GeSi3 [R3m], (11-20) surface, 7.8 Å film, hydrogen-capped
functional: HSE06@PBE
calculated smallest direct gap: 1.824 eV

zincblende gallium(III) antimonide [F-43m], neutral Sb vacancy (V_{Sb}), supercell of 32 atoms, under gallium-rich conditions
functional: PBEsol
remark: doubtful: it includes the strain energy of another functional's geometry
formation energy: 2.71 eV

chalcopyrite zinc silicon diarsenide
functional: r2SCAN
volume: 21.5 Å³ per atom

GaAl3Sb2As2 [Amm2], neutral native Sb interstitial (Sb_{i}), 32-atom supercell, referenced to the pure elements
functional: PBE
remark: doubtful: it includes the strain energy of another functional's geometry
formation energy: 3.74 eV

WMo2CrN4 [P-3m1], (11-20) surface, 4.2 Å film
functional: PBE
remark: doubtful
density of states within about 0.2 eV of the Fermi level: 0.690 states/eV per atom

Ba2Sr2Hf3ZrO12 [P-1]
functional: MACE-MPA-0+D3(BJ) (machine-learned potential)
transverse speed of sound in a polycrystal: 3.478 km/s
elastic Debye temperature: 474.2 K

wurtzite aluminum monophosphide
functional: PBE
bulk modulus: 83 GPa
observed: AlP (F-43m): bulk modulus = 95 GPa

CdZnSe2 [R3m], (11-20) face, slab thickness = 4.2 Å
functional: LDA
electron affinity: 3.87 eV